Simulation summary

| formula | system | theory | remark | minimum pseudocubic lattice parameter [angstrom] | middle pseudocubic lattice parameter [angstrom] | longest pseudocubic lattice parameter [angstrom] |
|---|---|---|---|---|---|---|
| monoclinic P21/c Hf0.5Zr0.5O2 doped with 12.5% Ce on the cation sites | clamped to the polar phase's (001) plane at -2% biaxial strain, in its own lowest orientation, one quasi-random Hf14Zr14Ce4O64 cell | r²SCAN+rVV10 | not checked against measurements; the monoclinic phase is strongly distorted | 4.991 | 5.183 | 5.448 |
| ZrO2 + 6.25 at.% Gd + 6.25 at.% Nb (cation basis), orthorhombic Pbca, antipolar | stress-free, one quasi-random Zr28Gd2Nb2O64 cell | r²SCAN+rVV10 | not checked against measurements | 5.046 | 5.097 | 5.267 |
| gadolinium-doped Hf0.5Zr0.5O2, antipolar orthorhombic phase (Pbca), 6.25% of cation sites doped, 1.56% of oxygen sites vacant as compensation | clamped to the polar phase's (001) plane at +3% biaxial strain, in its own lowest orientation, one quasi-random Hf15Zr15Gd2O63 cell | r²SCAN+rVV10 | not checked against measurements | 4.912 | 5.210 | 5.427 |
| oxygen-deficient tetragonal HfO2 (P42/nmc), 3.12% of O sites vacant with no charge compensation | clamped to the polar phase's (111) plane at -2% biaxial strain, in its own lowest orientation, Hf32O62 cell | r2SCAN | not checked against measurements; the tetragonal cell is distorted, and is tetragonal only on average | 5.100 | 5.102 | 5.268 |
| tetragonal (P42/nmc) Hf0.5Zr0.5O2 with Ce on 6.25% of the cation sites | stress-free, one quasi-random Hf15Zr15Ce2O64 cell | LDA | - | 5.037 | 5.044 | 5.118 |
| monoclinic (P21/c) ZrO2 with Sc on 12.5% of the cation sites and compensating vacancies on 3.12% of the O sites | stress-free, one quasi-random Zr28Sc4O62 cell | HSE06 | not checked against measurements | 5.163 | 5.178 | 5.313 |
| Hf0.5Zr0.5O2 in the tetragonal P42/nmc structure with Ca replacing 3.12% of the cations, charge-balanced by vacancies on 1.56% of the O sites | clamped to the polar phase's (111) plane at +2% biaxial strain, in its own lowest orientation, one quasi-random Zr16Hf15CaO63 cell | r²SCAN+rVV10 | not checked against measurements; the tetragonal cell is distorted, and is tetragonal only on average | 5.098 | 5.098 | 5.227 |
| Hf0.5Zr0.5O2 in the tetragonal P42/nmc structure with Er replacing 6.25% of the cations, charge-balanced by vacancies on 1.56% of the O sites | clamped to the polar phase's (001) plane at 0% biaxial strain, in its own lowest orientation, one quasi-random Hf15Zr15Er2O63 cell | r²SCAN+rVV10 | not checked against measurements; the tetragonal cell is distorted, and is tetragonal only on average | 5.054 | 5.093 | 5.261 |
| tetragonal (P42/nmc) ZrO2 with Pr on 6.25% of the cation sites and compensating vacancies on 1.56% of the O sites | stress-free, one quasi-random Zr30Pr2O63 cell | LDA | not checked against measurements | 5.061 | 5.067 | 5.127 |
| antipolar Pbca HfO2 co-doped with 3.12% Nb on the cation sublattice and 1.56% N on the anion sublattice | stress-free, one quasi-random Hf31NbO63N cell | r2SCAN | not checked against measurements | 5.002 | 5.060 | 5.229 |
| tetragonal (P42/nmc) ZrO2 co-doped with 6.25 at.% Lu and 6.25 at.% Nb (cation basis) | stress-free, one quasi-random Zr28Lu2Nb2O64 cell | HSE06 | not checked against measurements | 5.078 | 5.089 | 5.206 |
| HfO2 in the tetragonal P42/nmc structure with Ca replacing 3.12% of the cations, charge-balanced by vacancies on 1.56% of the O sites | clamped to the polar phase's (111) plane at -2% biaxial strain, in its own lowest orientation, one quasi-random Hf31CaO63 cell | LDA | not checked against measurements; the tetragonal cell is distorted, and is tetragonal only on average | 5.050 | 5.052 | 5.169 |